Simulation summary

r2SCAN predicts that La4CoZn (F-43m) has a mean atoms-in-molecules (AIM) charge on La of 0.67 e, a mean atoms-in-molecules (AIM) charge on Co of -1.60 e and a mean atoms-in-molecules (AIM) charge on Zn of -1.04 e.

r2SCAN predicts that Pd2Ag4Au5 (C2/m) has a mean atoms-in-molecules (AIM) charge on Pd of -0.04 e, a mean atoms-in-molecules (AIM) charge on Ag of 0.19 e and a mean atoms-in-molecules (AIM) charge on Au of -0.14 e.

r2SCAN predicts that trigonal Ba$_7$Sr$_2$ (P-31m) has a mean atoms-in-molecules (AIM) charge on Ba of 0.15 e and a mean atoms-in-molecules (AIM) charge on Sr of -0.46 e.

r2SCAN+rVV10 gives rhombohedral La$_2$Ge$_2$Te (R-3m) a mean atoms-in-molecules (AIM) charge on La of 1.51 e, a mean atoms-in-molecules (AIM) charge on Ge of -0.85 e and a mean atoms-in-molecules (AIM) charge on Te of -1.31 e.

r2SCAN+rVV10 gives C12H12N4NiO4 (Fddd) a mean atoms-in-molecules (AIM) charge on Ni of 1.31 e, a mean atoms-in-molecules (AIM) charge on C of 0.54 e, a mean atoms-in-molecules (AIM) charge on O of -1.24 e, a mean atoms-in-molecules (AIM) charge on N of -1.33 e and a mean atoms-in-molecules (AIM) charge on H of 0.21 e.

r2SCAN predicts that rhombohedral SrRh$_2$Ir (R-3m) has a mean atoms-in-molecules (AIM) charge on Sr of 1.34 e, a mean atoms-in-molecules (AIM) charge on Rh of -0.40 e and a mean atoms-in-molecules (AIM) charge on Ir of -0.53 e.

r2SCAN+U gives Rb2FeCrF6 (I4/mmm) a mean atoms-in-molecules (AIM) charge on Rb of 0.90 e, a mean atoms-in-molecules (AIM) charge on Fe of 1.59 e, a mean atoms-in-molecules (AIM) charge on Cr of 1.58 e and a mean atoms-in-molecules (AIM) charge on F of -0.83 e.

r2SCAN gives orthorhombic Nb$_4$Al (Fmmm) a mean atoms-in-molecules (AIM) charge on Nb of 0.04 e and a mean atoms-in-molecules (AIM) charge on Al of -0.15 e.

r2SCAN gives trigonal lithium strontium germanate (Li$_2$SrGeO$_4$) (P3$_1$21) a mean atoms-in-molecules (AIM) charge on Li of 0.89 e, a mean atoms-in-molecules (AIM) charge on Sr of 1.62 e, a mean atoms-in-molecules (AIM) charge on Ge of 2.38 e and a mean atoms-in-molecules (AIM) charge on O of -1.45 e.

r2SCAN+rVV10 gives TlAuCl5 (P-1) a mean atoms-in-molecules (AIM) charge on Tl of 1.08 e, a mean atoms-in-molecules (AIM) charge on Au of 0.87 e and a mean atoms-in-molecules (AIM) charge on Cl of -0.39 e.

r2SCAN+rVV10 gives monoclinic ZnInAlTe$_2$Se$_2$ (C2) a mean atoms-in-molecules (AIM) charge on Zn of 0.70 e, a mean atoms-in-molecules (AIM) charge on In of 0.96 e, a mean atoms-in-molecules (AIM) charge on Al of 2.10 e, a mean atoms-in-molecules (AIM) charge on Te of -0.83 e and a mean atoms-in-molecules (AIM) charge on Se of -1.05 e.

r2SCAN predicts that tetragonal ZrNi$_9$Zn$_2$ (P4/mmm) has a mean atoms-in-molecules (AIM) charge on Zr of 1.56 e, a mean atoms-in-molecules (AIM) charge on Ni of -0.24 e and a mean atoms-in-molecules (AIM) charge on Zn of 0.31 e.

r2SCAN+rVV10 predicts that monoclinic LiTl$_3$U$_2$Se$_6$ (C2/m) has a mean atoms-in-molecules (AIM) charge on Li of 0.91 e, a mean atoms-in-molecules (AIM) charge on Tl of 0.56 e, a mean atoms-in-molecules (AIM) charge on U of 1.93 e and a mean atoms-in-molecules (AIM) charge on Se of -1.08 e.

r2SCAN gives orthorhombic Y$_2$ScIrGa$_3$Ge$_2$ (Amm2) a mean atoms-in-molecules (AIM) charge on Y of 1.62 e, a mean atoms-in-molecules (AIM) charge on Sc of 1.54 e, a mean atoms-in-molecules (AIM) charge on Ir of -1.78 e, a mean atoms-in-molecules (AIM) charge on Ga of 0.05 e and a mean atoms-in-molecules (AIM) charge on Ge of -1.57 e.

r2SCAN+U gives monoclinic CuAs$_2$O$_6$ (C2/m) a mean atoms-in-molecules (AIM) charge on Cu of 1.39 e, a mean atoms-in-molecules (AIM) charge on As of 2.89 e and a mean atoms-in-molecules (AIM) charge on O of -1.19 e.

r2SCAN gives hexagonal Y$_3$Zr$_4$ (P6$_3$/m) a mean atoms-in-molecules (AIM) charge on Y of 1.01 e and a mean atoms-in-molecules (AIM) charge on Zr of -0.76 e.

r2SCAN+U gives monoclinic CsMn$_4$O$_8$ (C2/m) a mean atoms-in-molecules (AIM) charge on Cs of 0.93 e, a mean atoms-in-molecules (AIM) charge on Mn of 1.94 e and a mean atoms-in-molecules (AIM) charge on O of -1.09 e.

r2SCAN predicts that hexagonal Zr$_4$GeC$_3$ (P6$_3$/mmc) has a mean atoms-in-molecules (AIM) charge on Zr of 1.85 e, a mean atoms-in-molecules (AIM) charge on Ge of -1.17 e and a mean atoms-in-molecules (AIM) charge on C of -2.08 e.

r2SCAN+rVV10 gives Cs3LuAs2 (Ibam) a mean atoms-in-molecules (AIM) charge on Cs of 0.69 e, a mean atoms-in-molecules (AIM) charge on Lu of 1.66 e and a mean atoms-in-molecules (AIM) charge on As of -1.86 e.

r2SCAN gives trigonal MgZn$_4$Se$_5$ (P3m1) a mean atoms-in-molecules (AIM) charge on Mg of 1.65 e, a mean atoms-in-molecules (AIM) charge on Zn of 0.84 e and a mean atoms-in-molecules (AIM) charge on Se of -1.00 e.

r2SCAN+U+rVV10 gives NaCu2ZrCl8 (P-1) a mean atoms-in-molecules (AIM) charge on Na of 0.89 e, a mean atoms-in-molecules (AIM) charge on Cu of 0.84 e, a mean atoms-in-molecules (AIM) charge on Zr of 2.45 e and a mean atoms-in-molecules (AIM) charge on Cl of -0.63 e.

r2SCAN gives orthorhombic Zr$_2$Rh (Pnma) a mean atoms-in-molecules (AIM) charge on Zr of 1.29 e and a mean atoms-in-molecules (AIM) charge on Rh of -2.58 e.

r2SCAN gives orthorhombic PdPtAg$_{14}$ (Amm2) a mean atoms-in-molecules (AIM) charge on Pd of -0.17 e, a mean atoms-in-molecules (AIM) charge on Pt of -0.48 e and a mean atoms-in-molecules (AIM) charge on Ag of 0.05 e.

r2SCAN+rVV10 gives cubic Cs$_2$NbBr$_6$ (Fm-3m) a mean atoms-in-molecules (AIM) charge on Cs of 0.86 e, a mean atoms-in-molecules (AIM) charge on Nb of 1.97 e and a mean atoms-in-molecules (AIM) charge on Br of -0.61 e.